DFT results

| Crystal | Symmetry | System | Theory | Remark | Vacuum work function [eV] |
|---|---|---|---|---|---|
| Ba2SrPd | Immm | (010) surface, 12.1 Å film | rev-vdW-DF2 | - | 2.31 |
| Co₂Ni₃ | I4/mmm, No. 139 | (001) surface plane, 17.5 Å thick film | r²SCAN | - | 4.55 |
| Nb8Ru | - | (101) film, about 9 Å thick ({310} on the underlying cubic axes), with Zr for the outermost Nb | r²SCAN | - | 3.27 |
| ordered Sc₀.₆Ga₀.₄N | - | (001) surface slab, ~8 Å slab cut parallel to {110} of the cubic parent structure, with Sb occupying the outermost N sites | r²SCAN | - | 4.91 |
| Zr5Mo | P4/mmm | (101) surface, 9.5 Å film | SOGGA | - | 3.37 |
| V₄Mo₃ | R3̄m, No. 166 | (0001) surface plane, 6.2 Å thick film | r2SCAN+SOC | - | 3.84 |
| Ca₄Mg | I4/m, No. 87 | (100) surface plane, 9.6 Å thick film | r2SCAN+rVV10 | - | 2.77 |
| ScRu2P2 | I4/mmm | (100) surface, 6.0 Å film | HSE | - | 4.54 |
| ytterbium nickel borocarbide | I4/mmm, No. 139 | (100) surface plane, 3.5 Å thick film | HSE | - | 3.91 |
| ordered CoGa₀.₅Al₀.₅ | - | (110) surface slab, slab thickness of about 8 Å | optB86b-vdW | - | 5.02 |
| Hf₂MnB₂ | P4/mbm, No. 127 | (101) surface plane, 5.8 Å thick film | HSE | doubtful | 3.57 |
| AuZnGe | F-43m | (110) surface, 6.4 Å film | optB88-vdW | - | 4.46 |